Task: estimate the DFT-PBE result for ClLi2N3 in #72.
Answer: density 1.55 g/cm³ and cohesive energy 4.10 eV/atom

Task: estimate the r2SCAN+rVV10 result for AlAs2LiNa2 in #72.
Answer: density 3.12 g/cm³, energy above competing phases 10 meV/atom and cohesive energy 3.05 eV/atom

Q: What does DFT-r2SCAN give for GaNiRhZn in #216?
A: The density is 9.75 g/cm³, the cohesive energy is 4.08 eV/atom and the states at Fermi level is 0.51 per eV per atom.

Q: What does r2SCAN+rVV10 give for Cs3FeSe3 in C2/m?
A: The density is 4.44 g/cm³, the energy above competing phases is 7 meV/atom and the cohesive energy is 3.36 eV/atom.